| compound | space group | system | method | remark | result |
|---|---|---|---|---|---|
| InTe | Fm-3m | Cl substituting for Te, 1 in 16 | PET-OMAD-S (machine-learned potential) | - | energy of substitution -0.6 eV |
| InGa3Se4 | - | Hg substituting for In in a sheet, 1 in 4 | r²SCAN+rVV10 | doubtful: it includes the strain energy of another functional's geometry | energy of substitution 1.7 eV |
| Al4Hf2C5 | R-3m | - | PET-MAD-S 1.6 (machine-learned potential) | - | enthalpy of formation -0.6 eV per atom |
| Ni6PGa2 | P-62m | - | DFT-r2SCAN | doubtful: it includes the strain energy of another functional's geometry | enthalpy of formation -0.4 eV per atom |